First-principles data

When a free-standing HfO2 slab (parent phase: polar orthorhombic Pca21, orientation: (011), cation layers: 8) (polar c axis, in-plane lattice parameters relaxed, as-cut surface areas, clean surfaces, faces labeled by the as-cut polarization) is calculated with r2SCAN on r2SCAN+rVV10 geometries (remark: not checked against measurements), the energy of the crystal that it was cut from relative to the bulk monoclinic (P21/c) phase is 61.7 meV per cation.

We ran CCSD(T)//ωB97X-D3(BJ) on the gas-phase dissociative electron attachment e⁻ + SnFBr2 → SnFBr⁻ + Br (remark: not checked against measurements) and found that its thermochemical threshold energy at 0 K is -0.21 eV.